Computed values

formula & case & functional & remark & ZPE correction to ΔH_rxn [kJ mol⁻¹] \\
\hline
gas-phase reaction Ru(chd)(CO)2 + SiH3NHSiH3 → RuH(N(SiH3)2)(chd)(CO)2 & second reactant: a molecular model of an imide bridge; surface modeled: silicon nitride; chd: 1,3-cyclohexadiene & ωB97X-D3(BJ) & the new group bends back onto the metal, which a surface may not allow; a species has a lower, rearranged form; an atom bridges the metal and another atom in the product & 0.6 \\